DFT results

We ran r2SCAN+U on CoSiAs2O6 in Ima2 and found that its formation energy per atom is -1.82 eV/atom.
When KIn4 in I4/mmm is calculated with r2SCAN meta-GGA, the net magnetic moment μ is 0.00 Bohr magnetons per atom.
We ran r2SCAN+U on monoclinic CrV$_2$O$_7$ in C2 and found that its average volume per atom is 12.7 Å^3/atom.
When orthorhombic BaRu$_4$P$_4$ in Cmmm is calculated with r2SCAN+rVV10, the formation energy per atom is -0.75 eV/atom.
We ran r2SCAN meta-GGA on orthorhombic Pr$_2$MgO$_4$ in Pbam and found that its formation energy per atom is -3.26 eV/atom.
We ran r2SCAN+rVV10 on monoclinic Rb$_5$(ClO$_4$)Cl$_4$ in C2/m and found that its net magnetic moment μ is 0.00 Bohr magnetons per atom.
When monoclinic Pb$_2$OI$_2$ in C2/m is calculated with DD-r2SCANH with spin-orbit coupling, the difference between the lowest direct and fundamental band gaps (E$_{dir}$ − E$_g$) in DD-r2SCANH is 0.17 eV.
When tetragonal TiRuIrO$_6$ in P4$_2$nm is calculated with r2SCAN meta-GGA, the shear modulus of elasticity is 100 GPa and the E is 266 GPa.
We ran r2SCAN meta-GGA on orthorhombic MnSe$_2$ in Pnnm and found that its highest magnetic moment on any atom is 4.31 Bohr magnetons, its volume magnetization μ$_{0M}$ is 0.00 T, its magnitude of the spin polarization at the Fermi level is 0.0 % and its FM stabilisation energy against the most favourable competing order is -86 meV per magnetic atom. Experiment gives MnSe2 (P-3m1) a saturation moment per atom of 1.3 μB (monolayer, film, approximate, MBE-grown on GaSe-seeded GaAs). Experiment gives MnSe2 (cubic, Pa-3) an ordered moment of 5 μB (for Mn, 4.2 K).
When triclinic MoNCl$_3$ in P$\bar{1}$ is calculated with r2SCAN meta-GGA, the clamped-ion permittivity ε$_∞$ computed with the r2SCAN functional is 4.30.
We ran r2SCAN meta-GGA on tetragonal LiGaH$_4$ in I$\bar{4}$ and found that its net magnetic moment μ is 0.00 Bohr magnetons per atom.
When K3AgSnS4 in P2/c is calculated with r2SCAN meta-GGA, the formation energy per atom is -0.92 eV/atom.